First-principles data

crystal  symmetry  case  theory  remark  result  measured
intermetallic CoNiCuAl₃  Cmcm  at 3 GPa  PBEsol  -  density of electronic states g(E) within roughly 0.4 eV on either side of the Fermi level 0.478 states/eV per atom  -
Pb₃C₂Ge  P3m1  -  PBEsol  -  density of electronic states g(E) within roughly 0.4 eV on either side of the Fermi level 0.238 states/eV per atom  -
La₃TiSc₂O₉ (lanthanum titanium scandium oxide)  Cmmm  -  r2SCAN  -  density of electronic states g(E) within roughly 0.4 eV on either side of the Fermi level 0.402 states/eV per atom; spin polarization P close to the Fermi level 34.52 %; max. atomic spin moment m_s 0.527 μB  -
Si2GeSn  Cm  -0.5% uniaxial strain along [100]  LDA  -  density of electronic states g(E) within roughly 0.4 eV on either side of the Fermi level 0.113 states/eV per atom  -
HfZr₃Cr₂N₆ (hafnium zirconium chromium nitride)  P3̄m1  fixed HfZr₃Mo₂N₆ cell  PBE  doubtful  density of electronic states g(E) within roughly 0.4 eV on either side of the Fermi level 0.785 states/eV per atom  -
TiPtSi (titanium platinum silicide)  Pnma  fixed ZrPtSi cell  PBEsol  -  density of electronic states g(E) within roughly 0.4 eV on either side of the Fermi level 0.536 states/eV per atom; arithmetic mean of the Voigt and Reuss shear moduli 75.18 GPa; Young's modulus E in the Hill approximation 188.4 GPa  -
NbSiC2  P3m1  +2.4% uniaxial strain along [0001]  PBE  -  density of electronic states g(E) within roughly 0.4 eV on either side of the Fermi level 0.233 states/eV per atom  -
MgSb2  I4/mmm  -  PBE  -  density of electronic states g(E) within roughly 0.4 eV on either side of the Fermi level 0.506 states/eV per atom  -
Ba₄As₃ (barium arsenide)  I4̄3d  -4.5% uniaxial deformation along [001]  r2SCAN  -  density of electronic states g(E) within roughly 0.4 eV on either side of the Fermi level 0.629 states/eV per atom  -
Hf₂Ti₅IrSi₈ (hafnium titanium iridium silicide)  Pm  +3.6% biaxial (010) strain at constant perpendicular cell length  PBE  -  density of electronic states g(E) within roughly 0.4 eV on either side of the Fermi level 0.530 states/eV per atom  -
Ni8Ge3Si  Pmm2  -  AM05  -  density of electronic states g(E) within roughly 0.4 eV on either side of the Fermi level 0.557 states/eV per atom  -
CuRh₂O₄ (copper rhodium oxide)  Fd3̄m  at 9 GPa  PBEsol  doubtful: the average over energy may be far from the value at the Fermi level itself, and can even change the other way  density of electronic states g(E) within roughly 0.4 eV on either side of the Fermi level 0.635 states/eV per atom; spin polarization P close to the Fermi level -25.53 %  -
intermetallic Sc₄Mn₇Al  P3̄m1  -  PBEsol  -  density of electronic states g(E) within roughly 0.4 eV on either side of the Fermi level 1.118 states/eV per atom  -
Ba₃Ru₂O₇ (barium ruthenium oxide)  I4/mmm  fixed Sr₃Ru₂O₇ cell  r2SCAN  -  density of electronic states g(E) within roughly 0.4 eV on either side of the Fermi level 0.241 states/eV per atom; spin polarization P close to the Fermi level -59.65 %; max. atomic spin moment m_s 1.443 μB  -
Zr₂SnMoTe₈ (zirconium tin molybdenum telluride)  P2/m  -  SCAN  not the ground state  density of electronic states g(E) within roughly 0.4 eV on either side of the Fermi level 0.412 states/eV per atom; spin polarization P close to the Fermi level 14.20 %; max. atomic spin moment m_s 1.503 μB  -
W₂MoZrS₈ (tungsten molybdenum zirconium sulfide)  P6̄m2  -  rev-vdW-DF2  -  density of electronic states g(E) within roughly 0.4 eV on either side of the Fermi level 0.146 states/eV per atom  -
VN (vanadium nitride)  P6₃mc  fixed MoN cell  PBE  -  density of electronic states g(E) within roughly 0.4 eV on either side of the Fermi level 0.548 states/eV per atom  -
HfZr₂TiSi₈ (hafnium zirconium titanium silicide)  Amm2  -  PBEsol+SOC  -  density of electronic states g(E) within roughly 0.4 eV on either side of the Fermi level 0.259 states/eV per atom  -
Ta₅WC₆ (tantalum tungsten carbide)  Cmmm  -  PW91  -  density of electronic states g(E) within roughly 0.4 eV on either side of the Fermi level 0.350 states/eV per atom  -
Fe₅NiO₈ (iron nickel oxide)  F4̄3m  -  PBE  -  density of electronic states g(E) within roughly 0.4 eV on either side of the Fermi level 0.734 states/eV per atom; spin polarization P close to the Fermi level -17.93 %; max. atomic spin moment m_s 3.534 μB  -
CoGe (cobalt germanide)  Pnma  -  PBEsol  doubtful  density of electronic states g(E) within roughly 0.4 eV on either side of the Fermi level 0.705 states/eV per atom  -
L12 Fe₃Al  Pm3̄m  in the ferromagnetic phase  r2SCAN+rVV10  -  density of electronic states g(E) within roughly 0.4 eV on either side of the Fermi level 0.429 states/eV per atom; spin polarization P close to the Fermi level -47.15 %; max. atomic spin moment m_s 2.513 μB  Fe3Al (bcc, CsCl superlattice): ordered moment = 1.46 μB (for Fe, Fe I site)
intermetallic MoAl₅  R3̄c  -  r2SCAN+rVV10  -  density of electronic states g(E) within roughly 0.4 eV on either side of the Fermi level 0.235 states/eV per atom  -
TiRu₂IrO₈ (titanium ruthenium iridium oxide)  Pmmm  -  PBE  -  density of electronic states g(E) within roughly 0.4 eV on either side of the Fermi level 0.550 states/eV per atom; spin polarization P close to the Fermi level -2.67 %; max. atomic spin moment m_s 0.103 μB  -